First-principles data

## Ir2Si(110) surface in Fm-3m, 11.9 Å thick film
DFT (PBEsol) results
surface formation energy: 2.4 J/m2

## LaCoPdP2 in P4/nmm, (110) surface, 8.2 Å film
r2SCAN+rVV10 results
surface formation energy: 1.6 J/m2

## NaZnAsO4(100) surface in I-4, 7.7 Å thick film
DFT (PBEsol) results
surface formation energy: 0.6 J/m2

## Ta5Mo3(110) surface in P4/mmm, 4.5 Å thick film
DFT (r2SCAN) results
surface formation energy: 2.8 J/m2

## Mg3YCu3(0001) surface in P63/m, 10.9 Å thick film
DFT-LDA results
remark: doubtful: it includes the strain energy of another functional's geometry
surface formation energy: 1.3 J/m2

## Y2NiF8(110) surface in C2/m, 11.0 Å thick film
PBEsol+U results
remark: doubtful: it includes the strain energy of another functional's geometry
surface formation energy: 1.1 J/m2

## CuCd2GaS4 in Cm, (010) surface, 5.8 Å film
DFT-LDA results
remark: doubtful: it includes the strain energy of another functional's geometry
surface formation energy: 0.5 J/m2

## VIr3(0001) surface in P63/mmc, 6.5 Å thick film
hybrid DFT (HSE06) results
remark: doubtful: it includes the strain energy of another functional's geometry
surface formation energy: 3.0 J/m2

## Hf2NiC(001) surface in Cmcm, 8.4 Å thick film
MACE-MPA-0 (machine-learned potential) results
surface formation energy: 2.2 J/m2

## Hf4C3N(110) surface in P4/mmm, 9.2 Å thick film
rev-vdW-DF2 results
remark: doubtful: it includes the strain energy of another functional's geometry
surface formation energy: 2.2 J/m2

## RhCoNiAl3(11-20) surface in P3m1, 4.1 Å thick film
DFT (PBEsol) results
surface formation energy: 2.1 J/m2

## ZrMoN2(010) surface in Pnma, 7.6 Å thick film
DFT (r2SCAN) results
surface formation energy: 2.4 J/m2

## V3Ru2Fe2(0001) surface in R-3m, 17.7 Å thick film
DFT (r2SCAN) results
remark: doubtful
surface formation energy: 2.7 J/m2

## CaB2C2(100) surface in I4/mcm, 5.3 Å thick film
DFT (r2SCAN) results
surface formation energy: 2.4 J/m2

## TaReSi in P-62m, (10-10) surface, 5.9 Å film
MS1 results
remark: doubtful: it includes the strain energy of another functional's geometry
surface formation energy: 2.8 J/m2

## AgNbSe3(100) surface in Cmcm, 3.5 Å thick film
DFT (r2SCAN) results
surface formation energy: 0.4 J/m2

## InGaSSe(100) surface in P2/m, 9.4 Å thick film
hybrid DFT (HSE06) results
remark: doubtful: it includes the strain energy of another functional's geometry
surface formation energy: 0.4 J/m2

## Ba5Bi2O2(010) surface in C2/m, 8.3 Å thick film
DFT (r2SCAN) results
surface formation energy: 0.5 J/m2

## CsCl-type CaPd in Pm-3m, (110) surface, 7.4 Å film
r2SCAN+D3(BJ)-ATM results
surface formation energy: 1.0 J/m2

## ScMn2Al5(100) surface in I4/mmm, 7.8 Å thick film
PET-OMat-S (machine-learned potential) results
surface formation energy: 1.6 J/m2

## TiAu3Zn2 in P4/mmm, (110) surface, 6.5 Å film
DFT (r2SCAN) results
surface formation energy: 1.2 J/m2

## BaCaNi(010) surface in P21/m, 4.2 Å thick film
DFT (PBEsol) results
surface formation energy: 0.6 J/m2

## YNi4ZnSn2 in R-3m, (11-20) surface, 4.2 Å film
DFT (r2SCAN) results
surface formation energy: 1.3 J/m2

## In2S in P31m, (10-10) surface, 17.1 Å film
DFT (r2SCAN) results
surface formation energy: 0.3 J/m2

## Au3Sn2Sb(001) surface in C2/c, 9.5 Å thick film
hybrid DFT (HSE06) results
remark: doubtful: it includes the strain energy of another functional's geometry
surface formation energy: 0.6 J/m2

## PdGaF6(010) surface in P-1, 11.2 Å thick film
hybrid DFT (HSE06) results
remark: doubtful: it includes the strain energy of another functional's geometry
surface formation energy: 0.2 J/m2

## WTiSi2(100) surface in Pmn21, 7.9 Å thick film
DFT (PBEsol) results
surface formation energy: 2.2 J/m2

## Y5Sc4In4(101) surface in I4/m, 8.8 Å thick film
hybrid DFT (HSE06) results
remark: doubtful: it includes the strain energy of another functional's geometry
surface formation energy: 1.3 J/m2

## Mg3La3AuIn2 in P-62m, (10-10) surface, 19.9 Å film
BLYP results
remark: doubtful: it includes the strain energy of another functional's geometry
surface formation energy: 0.8 J/m2

## Sr2PdCuAs2 in P-6m2, (11-20) surface, 6.3 Å film
HSEsol results
remark: doubtful: it includes the strain energy of another functional's geometry
surface formation energy: 1.1 J/m2

## ZrNb2VN4(100) surface in Imm2, 7.4 Å thick film
hybrid DFT (HSE06) results
remark: doubtful: it includes the strain energy of another functional's geometry
surface formation energy: 2.6 J/m2

## TiNbCN(110) surface in I41md, 7.7 Å thick film
SevenNet-0 (machine-learned potential) results
surface formation energy: 2.4 J/m2